DFT results

Crystal & Symmetry & System & Theory & Remark & Result \\
\hline
Ta$_{3}$VCr$_{7}$Al & P3m1 & Va$_{Ta}$[0] center (next to 1 Al, 12 Cr and 3 Ta), 36-atom cell, chemical potentials of the pure elements & LAK & doubtful: it includes the strain energy of another functional's geometry & formation energy E$_{f}$ 5.31 eV \\
Al$_{5}$P$_{4}$Sb & I-4 & - & DFT-r2SCAN & - & harmonic mean of the directional hole effective masses 0.353 m₀ \\